Calculated properties

Q: What does DFT-r2SCAN give for Ac2ZnO4 (I4/mmm) (+1% equibiaxial strain in (001))?
A: The electron effective mass is 0.50 m_e.

Task: estimate the DFT-r2SCAN result for GaFe3Mg2 (R-3m).
Answer: density of states within about 0.2 eV of the Fermi level 0.583 states/eV per atom, spin polarisation near the Fermi level -59.18 %, shear modulus (Hill average) 51.32 GPa, Young's modulus (Hill average) 130.7 GPa, elastic constant C11 161.8 GPa and elastic constant C12 74.87 GPa

Task: estimate the PBEsol+D3(BJ) result for La2PbI2 (R-3m) (-1% biaxial strain in the (001) plane).
Answer: calculated band gap 0.17 eV

Task: estimate the SevenNet-0 (machine-learned potential) result for ordered GaAs0.5Sb0.5 (Amm2).
Answer: energy relative to the I-42d order 5.448 meV/atom

Q: What does DFT-PBEsol give for rhombohedral bismuth (+0.75% uniaxial strain parallel to [11-20]) (remark: doubtful: the k-mesh, or the interpolation on it, may be too coarse)?
A: The density of states within about 0.2 eV of the Fermi level is 0.113 states/eV per atom.

Task: estimate the r2SCAN+rVV10 result for CoHf6Se2 (P-62m) (+0.8% uniaxial strain parallel to [1-100]).
Answer: density of states within about 0.2 eV of the Fermi level 0.477 states/eV per atom, energy relative to the unstrained cell 0.571 meV/atom and uniaxial stress, positive in tension 1.357 GPa

Q: What does optPBE-vdW give for MoBaSe4 (I41/a)?
A: The volume is 33.0 Å³/atom.

Measurements on unstrained Bi2S3 (Pnma) find a band gap of 1.3 eV (direct).
Task: estimate the DFT-r2SCAN result for Bi2S3 (P31c) (+1.6% biaxial strain in the (0001) plane, other dimensions held).
Answer: calculated band gap 1.36 eV

Task: estimate the DFT-PBEsol result for Sc2LuLaSe6 (P3m1) (-4.5% uniaxial strain parallel to [1-100]).
Answer: hole mass (harmonic mean over directions) 0.321 m_e, energy relative to the unstrained cell -1.130 meV/atom and uniaxial stress, positive in tension 0.076 GPa

Q: What does r2SCAN+rVV10 give for PtZrSe2Te2 (P-3m1)?
A: The formation energy is -0.73 eV/atom.

Task: estimate the LAK result for Rb3MnO4 (I-42m) (at 2 GPa).
Answer: magnetic moment 0.25 μB/atom

Q: What does DFT-PBEsol give for ordered Mg0.25Cd0.75Te (I-42m) (+1.5% equibiaxial strain in (110))?
A: The electron effective mass is 0.09 m_e.

Task: estimate the DFT-r2SCAN result for Cu2NbMg (Fm-3m).
Answer: Poisson's ratio (Hill average) 0.305, longitudinal speed of sound in a polycrystal 5.553 km/s, transverse speed of sound in a polycrystal 2.938 km/s and elastic Debye temperature 398.6 K

Q: What does DFT-r2SCAN give for CdCaBaP2 (Cmc21) (at the lattice parameters of BaCaZnP2)?
A: The electron effective mass is 0.38 m_e.

Q: What does DFT-r2SCAN give for Ag3NO3Se (R3c) (+1.5% [1-100] uniaxial strain, lateral dimensions fixed)?
A: The mean distance to the nearest neighbour is 1.868 Å, the shortest distance from Ag to its first shell of neighbours is 2.151 Å and the longest distance from Ag to its first shell of neighbours is 2.187 Å.

Task: estimate the PBEsol+SOC result for Fe2MnSi3 (Cmmm).
Answer: density of states within about 0.2 eV of the Fermi level 0.564 states/eV per atom, largest spin moment on one atom 1.579 μB and largest orbital moment on one atom, in size 0.030 μB